Simulation summary

Compound & Space group & System & Theory & Result \\
\hline
LaYCu2O2Se2 & P4mm & - & r2SCAN meta-GGA & mass-specific isochoric heat capacity at 298 K 0.332 J g⁻¹ K⁻¹ \\
ZnNiFe4O8 & R3m & calculated at 300 K & r2SCAN+U & lattice heat conductivity 5.7 W m-1 K-1; κ_lat without phonon-isotope scattering 5.7 W m-1 K-1; lattice thermal conductivity including grain-boundary scattering (100 nm grains) 4.0 W m-1 K-1; thermal diffusivity due to phonons 1.9 mm²/s; constant-volume volumetric heat capacity ρc_v 3.00 MJ/(m³ K); heat-capacity-weighted relative anharmonic linewidth (% of phonon frequency) 2.8 \\
Ca4MgS5 & Immm & hole-type charge carriers & r2SCAN + SOC & maximum power factor per unit relaxation time (PF/τ) for Seebeck magnitudes ≥ 100 μV/K at 300 K 8.8 ×10¹⁰ W/(m K² s) \\
BaSrAl4O8 & Imm2 & at 600 K & r2SCAN meta-GGA & frequency ω at which the normalized cumulative κL of 100 nm grains reaches 50% 108 cm-1; frequency ω at which the normalized cumulative κL of 100 nm grains reaches 90% 569 cm-1 \\
Sc2MoO6 & P42/mnm & - & r2SCAN meta-GGA & atomic volume 11.7 A^3/atom \\
Cu4Al & P213 & electron carriers & HSE06 + SOC & Seebeck coefficient α for a doping density of 1e+18/cm³ at 900 K 3 uV/K; Seebeck coefficient α for a doping density of 1e+19/cm³ at 900 K 3 uV/K; Seebeck coefficient α for a doping density of 1e+20/cm³ at 900 K 3 uV/K; Seebeck coefficient α for a doping density of 1e+21/cm³ at 900 K 3 uV/K \\
Y2CoGeO6 & P21/c & calculated at 300 K & r2SCAN+U & lattice heat conductivity 6.4 W m-1 K-1; κ_lat without phonon-isotope scattering 6.4 W m-1 K-1; lattice thermal conductivity including grain-boundary scattering (100 nm grains) 4.4 W m-1 K-1; thermal diffusivity due to phonons 2.2 mm²/s; constant-volume volumetric heat capacity ρc_v 2.91 MJ/(m³ K); heat-capacity-weighted relative anharmonic linewidth (% of phonon frequency) 2.1 \\
AlVMoO7 & Pnma & calculated at 600 K & r2SCAN meta-GGA & frequency ω at which the normalized cumulative κL of 100 nm grains reaches 50% 96 cm-1; frequency ω at which the normalized cumulative κL of 100 nm grains reaches 90% 618 cm-1 \\